We ran r2SCAN on Ti3AlC (Cmcm) and found that its permittivity at 633 nm (ε1) is 3.6 and its permittivity at 633 nm (ε2) is 19.

We ran r2SCAN on Y4BSe2S (I-4m2) and found that its permittivity at 633 nm (ε1) is 2.7 and its permittivity at 633 nm (ε2) is 7.1.

We ran r2SCAN on Sc4RuAl (C2/c) and found that its permittivity at 633 nm (ε1) is -1.8 and its permittivity at 633 nm (ε2) is 15.

We ran r2SCAN on Zr2CuSi2 (C2/m) and found that its permittivity at 633 nm (ε1) is 5.4 and its permittivity at 633 nm (ε2) is 20.